| compound | case | theory | remark | result |
|---|---|---|---|---|
| short-circuited Ni(001)/PbZr₀.₅Ti₀.₅O₃(001)/Ni(001) capacitor with a tetragonal P4mm film | 17-cation-plane film ending in (Zr,Ti)O₂, chemically ordered alloy, fcc Ni lattice-matched to the film, atomically abrupt single-domain model | RPBE on r²SCAN+rVV10 geometries | the same calculation in r2SCAN+rVV10 missed its lab check; carriers spilled into the film in r2SCAN+rVV10, so barriers and fields reflect a pinned band edge, not the interface; includes any change in the interface's bonding | Φn(P away from electrode) − Φn(P toward electrode) 1.48 eV |
| HCOOH(ads) → CHOH(ads) + O(ads) on Mo(321) at a CO precoverage of 9.0 nm⁻² | supercell area of 1.11 nm² | harmonic transition-state theory on RPBE//rev-vdW-DF2 | the surface itself rearranges; the layer has a lower arrangement that the search missed; the barrier may be too high, as the path starts above the reactants' lowest state; the layer rearranges into a higher form than its reference, and a lower one may exist; the search may have missed a lower arrangement of the layer | decadic logarithm of the forward rate coefficient in s⁻¹ at 200 °C 9.7; decadic logarithm of the forward rate coefficient in s⁻¹ at 300 °C 10.2; decadic logarithm of the forward rate coefficient in s⁻¹ at 400 °C 10.6 |
| β-Ga₂O₃(010) (clean, reconstructed surface) | recoil ejection of O from the surface, kick 50° from the outward normal at a random open azimuth to the outermost O, which has 2 O-Ga bonds to the surface, 1.37 nm² cell at 0 K, single trajectory after a 9.368 eV recoil | r²SCAN molecular dynamics | - | outward normal displacement of O at t = 7.97 fs 0.52 Å; outward normal displacement of O at t = 17.2 fs 1.04 Å; outward normal displacement of O at t = 27.83 fs 1.52 Å; outward normal displacement of O at t = 43.35 fs 2.01 Å; outward normal displacement of O at t = 66.94 fs 2.53 Å |
| Mg/Nb co-substituted Pca2₁ ZrO₂ (Mg on 3.12% of cation sites, Nb on 6.25% of cation sites) | unstressed, one Zr₂₉Nb₂MgO₆₄ SQS, uniform polarization inversion, SA-type oxygen displacement across the cation planes, Pbcm structure on the path | r²SCAN+rVV10 | - | volume per cation at the transition state 32.83 Å3; computed bandgap (at the transition state) 3.7 eV |
| amorphous In-Zn oxide (In:Zn = 1:3) | Zn atom (bonded to 4 O; 3.71 Å from the defect) at an O vacancy holding one H (charge +1; as H on metal; the missing O was bonded to 1 In and 3 Zn; nearest metals Zn at 1.8 Å, In at 2.1 Å, Zn at 2.5 Å, Zn at 2.6 Å and Zn at 2.9 Å) | r2SCAN | not checked against measurements; a learned potential made the glass; without the cell's charged background, about 0.2 eV higher per unit of positive charge; with the core hole its sign may differ | initial-state contribution to the Zn 1s binding energy shift from the average over Zn atoms in the defect-free film -0.28 eV; ΔEB(Zn 1s, initial state) with respect to the same site in the defect-free cell 0.05 eV |
| amorphous Ga-Zn mixed oxide with a molar Ga-to-Zn ratio of 1:2 | Zn atom (bonded to 5 O; 3.61 Å from the defect) at an O vacancy (charge 0; the missing O was bonded to 1 Ga and 2 Zn; nearest metals Ga at 1.5 Å, Zn at 1.5 Å, Zn at 2.1 Å, Ga at 3.2 Å and Zn at 3.4 Å) | r2SCAN | not checked against measurements; a learned potential made the glass; with the core hole its sign may differ | initial-state contribution to the Zn 1s binding energy shift from the average over Zn atoms in the defect-free film -0.13 eV; ΔEB(Zn 1s, initial state) with respect to the same site in the defect-free cell 0.00 eV |
| amorphous HfO₂/monolayer MoS₂ stack | O atom (bonded to 5 Hf at 2.13 to 2.79 Å; 2.3 Å from the defect's centre; 6.1 Å into the amorphous HfO2 from the other interface) at an O vacancy (charge +2; 6.1 Å into the amorphous HfO2 from the interface) in a stack | PBEsol ΔSCF on HSE06+D3(BJ) geometries | atoms' shifts narrowly missed their lab check; one small model of the interface; includes a wider rearrangement of the stack | O 1s core-level shift relative to the same atom in the defect-free structure 0.40 eV; O 1s initial-state shift referenced to the same atom without the defect 0.52 eV; final-state term of ΔEB(O 1s) relative to the same atom in the defect-free model -0.12 eV |
| amorphous In-Zn mixed oxide with a molar In-to-Zn ratio of 1:1 | O atom (bonded to 2 In and 2 Zn; 3.43 Å from the defect) at an O vacancy (charge +2; the missing O was bonded to 4 In; nearest metals In at 2.3 Å, In at 2.5 Å, In at 2.7 Å, In at 2.8 Å and Zn at 3.1 Å) | r2SCAN | not checked against measurements; a learned potential made the glass; includes a lasting rearrangement of the glass; without the cell's charged background, about 0.2 eV higher per unit of positive charge; with the core hole its sign may differ | initial-state contribution to the O 1s binding energy shift from the average over O atoms in the defect-free film 0.31 eV; ΔEB(O 1s, initial state) with respect to the same site in the defect-free cell 0.30 eV |